Ti occupying Mo sites at the coincidence-lattice interface of tetragonal MoSi<sub>2</sub>(110) against Ta-terminated TaN(0001) (WC structure), on the most open Mo position, 1 solute per 0.71 nm², 4:9 surface-cell ratio, 0.1° in-plane rotation, TaN under 2.8% and 2.5% strain by r²SCAN (remark: not checked against measurements; an idealized interface, with no sites tried inside the TaN) => solute binding energy relative to a substitutional site in bulk MoSi<sub>2</sub>, negative if bound -0.42 eV
interstitial O near the SiO<sub>2</sub>/4H-SiC interfaces on both polar faces (model 3), SiO<sub>2</sub>/4H-SiC(0001) Si-face interface 1, 1.0 Å into the amorphous SiO<sub>2</sub>, neighbours 2 Si at q = 0 and 2 Si at q = -2 by HISS (remark: one site in one model; its rebonding leaves an atom further out short of a bond; the defect moves or rebonds away from this site; the same calculation in HSE06 missed its lab check) => U_eff = E(q+1) + E(q−1) − 2E(q) at q = -1 -1.05 eV
orthorhombic hafnium oxide (Pca2<sub>1</sub>), hydrogen interstitial adjacent to a substitutional aluminum impurity at the hafnium site, charge -1, spin 1/2, about C1 symmetry, nucleus: O with 4 Hf at 2.10 to 2.27 Å, 2.27 Å from the atom with the most spin by r²SCAN on HSE06 geometries (remark: this charge is never the stable one; the electron may be partly the host's own; the sign means little, as η is near 1) => eQV_zz/h at the ¹⁷O nucleus 1.08 MHz
gaseous TiCl2(OMe)2, name: dichlorodimethoxotitanium by binary-encounter-Bethe (BEB) theory on G0W0 levels//ωB97X-D3(BJ) (remark: not checked against measurements) => total ionisation cross section σ<sub>ion</sub> for 12 eV electrons 0.290 Å², total ionisation cross section σ<sub>ion</sub> for 15 eV electrons 2.60 Å², total ionisation cross section σ<sub>ion</sub> for 20 eV electrons 6.91 Å², total ionisation cross section σ<sub>ion</sub> for 30 eV electrons 13.2 Å², total ionisation cross section σ<sub>ion</sub> for 50 eV electrons 18.4 Å², total ionisation cross section σ<sub>ion</sub> for 70 eV electrons 19.7 Å²
W-for-Ni substitution at the (011) twin interface in MnP-type NiSi, replacing Ni at the most open boundary site, coverage of one solute atom per 0.66 nm² by r²SCAN (remark: not checked against measurements) => solute binding energy relative to a substitutional site in bulk NiSi, negative if bound -0.05 eV
adsorbate-free Co(0001), Cl atom (in Cl4Ta; bonded to Ta, and to 2 Co of the surface; one of 2 alike) of the adsorbed product of the step TaCl5 → TaCl4* + Cl*, surface concentration Γ = 1.19 nm⁻² by PBEsol ΔSCF on r²SCAN+rVV10 geometries (remark: not checked against measurements; the product may have lower forms) => ΔE<sub>B</sub>(Cl 2p3/2) + Φ(adsorbate-free surface), relative to the average over 5 Cl bonded to Ta in gaseous TaCl<sub>5</sub> -1.85 eV
amorphous In-Ga-Zn oxide (In:Ga:Zn = 3:1:2), O atom (neighbours Zn at 1.94 Å (which has 4 O), In at 2.08 Å (6 O), In at 2.21 Å (6 O), In at 2.28 Å (6 O); 2.69 Å from the defect) at interstitial H (charge -1; as H on metal; nearest metals In at 1.8 Å, Zn at 2.0 Å, Ga at 2.7 Å, In at 2.8 Å and Zn at 2.9 Å) by r²SCAN (remark: such values missed their lab check; a learned potential made the glass; usually not the lowest form at this charge; includes a lasting rearrangement of the glass; the sign means little, as η is near 1) => ¹⁷O quadrupolar coupling constant C_Q -2.64 MHz, quadrupole asymmetry parameter η 0.93
cubic iridium (Fm-3m), Hf randomly substituted for Ir, c = 2.9/100 per lattice site by r²SCAN on PBEsol geometries => density of states at the Fermi level 0.83 states/(eV atom)
zinc-blende gallium arsenide, substitutional carbon impurity at the arsenic site adjacent to an arsenic-on-gallium antisite, lowest-energy configuration for each charge state by r²SCAN => lowest eigenvalue of the elastic dipole tensor in charge state +1, with the Fermi level at the VBM (positive for lattice expansion) -10.9 eV, elastic dipole P<sub>mid</sub> (intermediate eigenvalue, positive for outward expansion of the crystal), charge +1, E<sub>F</sub> = VBM -10.3 eV, highest principal component of the elastic dipole tensor, P<sub>max</sub> (charge state +1, Fermi level at the valence band maximum, positive for expansion of the host) -10.3 eV
trigonal divanadium nitride (P-31m), solute Cd atoms, rich limits from the elemental reference phases or the onset of spontaneous vacancy formation, neglecting secondary compound phases by RPBE on r²SCAN geometries (remark: the same calculation in r2SCAN missed its lab check) => equilibrium activation energy Q for diffusion via V vacancies in the V-rich limit, measured from its lowest-energy site 4.67 eV, activation energy for V-vacancy-mediated diffusion at equilibrium under N-rich conditions, referenced to the most stable site 3.39 eV
amorphous multicomponent oxide with In, Ga and Zn cations in a mole ratio of 2:3:1, Ga atom (bonded to 4 O; 3.90 Å from the defect) at an O vacancy holding two H (charge 0; as two H on metals; the missing O was bonded to 2 In and 2 Ga; nearest metals Ga at 2.2 Å, In at 2.3 Å, In at 2.4 Å, Ga at 2.5 Å and In at 3.4 Å) by r²SCAN (remark: not checked against measurements; a learned potential made the glass; with the core hole its sign may differ) => initial-state chemical shift of the Ga 1s binding energy from its mean in the defect-free film 0.34 eV, Ga 1s BE shift (initial state only, same atom, defective minus pristine) 0.03 eV
trigonal diniobium nitride (P-31m), tungsten interstitial by PBEsol on r²SCAN geometries (remark: not checked against measurements) => E<sub>sol</sub>(W) vs. bulk W 6.69 eV
homogeneous gas reaction Al(CH<sub>3</sub>)<sub>2</sub>Cl + F → Al(CH<sub>2</sub>)(CH<sub>3</sub>)Cl + HF (abstraction by F) by r²SCAN-D4//ωB97X-D3(BJ) => molar reaction enthalpy Δ<sub>r</sub>H at T = 298 K -158.4 kJ mol⁻¹
indium gallium oxide (amorphous, 2 In per 1 Ga), O atom (bonded to 2 In and 1 Ga; 3.04 Å from the defect) at an O vacancy holding one H (charge -1; as H on metal; the missing O was bonded to 1 In and 2 Ga; nearest metals Ga at 1.8 Å, Ga at 2.0 Å, In at 2.4 Å, Ga at 2.8 Å and In at 3.1 Å) by HSE06 on r²SCAN geometries (remark: such values missed their lab check; a learned potential made the glass; it may ionize in a larger cell; metals trap two of the electrons, and in HSE06 such forms are almost never as stable as charge +1; the sign means little, as η is near 1) => ¹⁷O quadrupolar coupling constant C_Q 5.37 MHz
gaseous Ga(OH2), name: aquagallium by binary-encounter-Bethe (BEB) theory on G0W0 levels//ωB97X-D3(BJ) (remark: not checked against measurements) => electron-impact ionisation rate coefficient for Maxwellian electrons at kT = 2 eV 3.1e-15 m³/s, electron-impact ionisation rate coefficient for Maxwellian electrons at kT = 3 eV 9.9e-15 m³/s, electron-impact ionisation rate coefficient for Maxwellian electrons at kT = 5 eV 2.9e-14 m³/s, electron-impact ionisation rate coefficient for Maxwellian electrons at kT = 10 eV 8.4e-14 m³/s
reaction N<sub>2</sub>H<sub>4</sub>* → NH<sub>2</sub>NH* + H* on Ru(10-15) precovered with 1.2 DMBD per nm², 1.69 nm² cell, dmbd: 2,3-dimethylbutadiene by optB88-vdW//rev-vdW-DF2 (remark: not checked against measurements) => reaction energy with each species adsorbed separately -0.52 eV
Langmuir–Hinshelwood reaction between Hf(CH<sub>3</sub>)<sub>2</sub>* and H* giving Hf(CH<sub>3</sub>)* and CH<sub>4</sub>* on Si-terminated HfSi(210) (axis convention b < c < a) by harmonic transition-state theory on RPBE//rev-vdW-DF2 (remark: the saddle is only one stage's, and another may be higher; a lower minimum lies just before the saddle; DFT didn't follow the whole path) => base-10 logarithm of the per-site forward rate constant in s⁻¹ at 200 °C and unit coverages 2.8, base-10 logarithm of the per-site forward rate constant in s⁻¹ at 300 °C and unit coverages 4.6, base-10 logarithm of the per-site forward rate constant in s⁻¹ at 400 °C and unit coverages 5.9
α-cristobalite SiO2(101) with 4.9 single silanols per nm², reaction Zr-O-H* + ZrCl4 → Zr-O-ZrCl3* + HCl (next cycle's ligand exchange; following O-H* + ZrCl4 → O-ZrCl3* + HCl and then O-ZrCl3* + H2O → O-ZrCl2(OH)* + HCl and then O-ZrCl2(OH)* + H2O → O-ZrCl(OH)2* + HCl and then O-ZrCl(OH)2* + H2O → O-Zr(OH)3* + HCl; the grafted Zr is bonded to one O and one OH of the surface), 1.63 nm² cell by r²SCAN+rVV10 (remark: not checked against measurements) => adsorption energy E<sub>ads</sub> of the reactant (negative = exothermic) -1.97 eV, net energy change from isolated reactants to isolated products -0.46 eV, reaction energy at the best site found, after byproduct desorption and relative to the separated reactants -0.72 eV, ΔE (separated reactants → adsorbed products, before desorption) -0.82 eV, desorption energy of the gaseous byproduct 0.37 eV
Al(CH2CHCH2)Cl adsorbed on Al-terminated Ni2Al3(10-11) by r²SCAN+rVV10//rev-vdW-DF2 (remark: the same calculation in rev-vdW-DF2 missed its lab check) => E<sub>form</sub> using solid Al and CH<sub>4</sub>, HCl and H<sub>2</sub> gases as references 0.34 eV
wurtzite gallium nitride (P6<sub>3</sub>mc), native nitrogen interstitial adjacent to a substitutional germanium impurity at the gallium site, lowest-energy configuration for each charge state by HSE06 (remark: the pair may not be bound; not checked against measurements) => (+2/+1) charge transition level above the VBM at -1.5% hydrostatic volume change 1.110 eV, (+2/+1) charge transition level above the VBM at +1.5% hydrostatic volume change 1.169 eV, defect level E(+2/+1) − E<sub>v</sub>, (001) biaxial strain of -2% 1.013 eV, defect level E(+2/+1) − E<sub>v</sub>, (001) biaxial strain of +2% 1.109 eV, thermodynamic transition level (+2/+1) relative to the valence band maximum, uniaxial stress along [100] giving -1% strain, energetically preferred orientation 1.064 eV, thermodynamic transition level (+2/+1) relative to the valence band maximum, uniaxial stress along [100] giving +1% strain, energetically preferred orientation 1.083 eV
dissociation of adsorbed SiHCl<sub>3</sub> into adsorbed SiHCl<sub>2</sub> and adsorbed Cl on the Si-terminated (011) surface of IrSi (b < a < c setting) precovered with 7.6 Si per nm², supercell area of 1.57 nm² by r²SCAN+rVV10//rev-vdW-DF2 (remark: the same calculation in rev-vdW-DF2 missed its lab check on clean surfaces' barriers; the saddle is mainly another motion than the bond's breaking) => activation energy from the adsorbed reactant 0.40 eV, transition-state energy relative to the gas-phase reactant -0.07 eV
Ta4N5 (I4/m), dissolved Mg, rich limits set by the pure elements or spontaneous vacancies, ignoring other compounds by PBEsol on r²SCAN geometries (remark: not checked against measurements; this route is in doubt) => Q<sub>int</sub> (equilibrium, Ta-rich, from the most stable site) 4.94 eV, Q<sub>int</sub> (equilibrium, N-rich, from the most stable site) 6.71 eV
β-Si<sub>3</sub>N<sub>4</sub>(0001) surface with 6.0 NH<sub>2</sub> and 6.0 NH groups per nm², C atom (in C4FeO4; bonded to O and Fe; one of 4 alike) of the adsorbed product of the step Fe(CO)5 → Fe(CO)4* + CO, surface concentration Γ = 0.67 nm⁻² by r²SCAN ΔSCF on r²SCAN+rVV10 geometries (remark: not checked against measurements; the product may have lower forms; less sure, as electrons probably drifted into a level that the hole pulls down) => core-level C 1s binding-energy shift (relative to C bonded to O and Fe in gaseous Fe(CO)5, a mean over 5 such atoms) -3.19 eV, final-state (screening) part of the C 1s shift (relative to C bonded to O and Fe in gaseous Fe(CO)5, a mean over 5 such atoms) -1.19 eV
tetragonal molybdenum disilicide (I4/mmm), boron trapped by the molybdenum vacancy by r²SCAN+rVV10 on rescaled r²SCAN geometries (remark: not checked against measurements) => base-10 logarithm of the number of vacancies per host atom needed to bind half of the boron atoms at 100 °C -9.9, base-10 logarithm of the number of vacancies per host atom needed to bind half of the boron atoms at 400 °C -5.9, base-10 logarithm of the number of vacancies per host atom needed to bind half of the boron atoms at 800 °C -4.1
gaseous HfCp(NH2), name: amido(cyclopentadienyl)hafnium by G0W0@ωB97X-D3(BJ)//ωB97X-D3(BJ) (remark: not checked against measurements; spin-contaminated) => electron binding energy of occupied level 1, numbered downward from the highest with degenerate levels taken together 6.0 eV, electron binding energy of occupied level 2, numbered downward from the highest with degenerate levels taken together 8.9 eV, electron binding energy of occupied level 3, numbered downward from the highest with degenerate levels taken together 9.2 eV, electron binding energy of occupied level 4, numbered downward from the highest with degenerate levels taken together 9.7 eV, electron binding energy of occupied level 5, numbered downward from the highest with degenerate levels taken together 12.2 eV, electron binding energy of occupied level 6, numbered downward from the highest with degenerate levels taken together 13.3 eV
indium gallium oxide (amorphous, 1 In per 1 Ga), O atom (bonded to 3 Ga at 1.84 to 2.27 Å), pristine, quenched model 7 by LAK on r²SCAN geometries (remark: such values missed their lab check; a learned potential made the glass) => ¹⁷O quadrupolar coupling constant C_Q 4.23 MHz
gallium zinc oxide (amorphous, 5 Ga per 1 Zn), Ga atom (neighbours O at 1.87, 1.91, 1.93, 1.97 and 1.98 Å; nearest metal Ga at 2.82 Å), pristine, quenched model 7 by HSE06 ΔSCF on r²SCAN geometries (remark: not checked against measurements; a learned potential made the glass) => ΔBE(Ga 2p) relative to the Ga mean in the defect-free film 0.09 eV
ZnTe (F-43m) with a substitutional lithium concentration of 1.1×10²¹ cm⁻³ (6.25% of the zinc sublattice), periodic impurity array (q = 0), undoped r2SCAN+rVV10 latt. params., w/o SOC by LAK on r²SCAN geometries (remark: not checked against measurements) => doped-to-undoped band velocity ratio at the Fermi surface, corrected for supercell band folding 0.95, spectral weight of the band crossing E<sub>F</sub> after unfolding 94 %, contribution of lithium orbitals to the band on the Fermi surface (FS) 0.8 %, projected weight of the undoped band on the atom to be replaced, at the Fermi surface 1.2 %
amorphous multicomponent oxide with In, Ga and Zn cations in a mole ratio of 3:2:1, O atom (bonded to 2 In, 1 Ga and 1 Zn at 1.84 to 2.20 Å), pristine, quenched model 5 by LAK on r²SCAN geometries (remark: such values missed their lab check; a learned potential made the glass) => ¹⁷O quadrupolar coupling constant C_Q 2.11 MHz
tetragonal rutile tin dioxide, substitutional niobium impurity at the tin site adjacent to a substitutional indium impurity at the tin site, charge +1, spin 1/2, about Cs symmetry, nucleus: Sn with 6 O at 2.06 to 2.08 Å, 3.7 Å from the atom with the most spin by HSE06 (remark: the isotropic part lacks core polarization) => principal ¹¹⁹Sn hyperfine coupling constant of smallest magnitude 11.0 MHz, ¹¹⁹Sn hyperfine A-tensor eigenvalue with the second-largest absolute value 12.2 MHz, tin-119 hyperfine tensor eigenvalue with the largest absolute value 12.6 MHz
gaseous CCl3I, name: trichloroiodomethane by binary-encounter-Bethe (BEB) theory on Hartree-Fock orbitals with an ωB97M-V threshold (remark: this method missed its lab check) => peak electron-impact total ionization cross section (TICS) 15.7 Å²
gaseous SiCl(OMe), name: chloro(methoxo)silicon by binary-encounter-Bethe (BEB) theory on G0W0 levels//ωB97X-D3(BJ) (remark: this method missed its lab check) => peak electron-impact total ionization cross section (TICS) 11.3 Å²